Computed values

r2SCAN+rVV10//rev-vdW-DF2 predicts that HF(a) → F(a) + H(a) on the Ru(0001) surface predosed with oxygen to a coverage of 9.8 atoms/nm² (1.02 nm² cell) (remark: the same calculation in rev-vdW-DF2 missed its lab check on clean surfaces' barriers) has an activation energy from the adsorbed reactant of 1.01 eV, an activation barrier for the back reaction starting from separately adsorbed products of 0.80 eV and an ETS − E(gas-phase reactant) of 0.32 eV.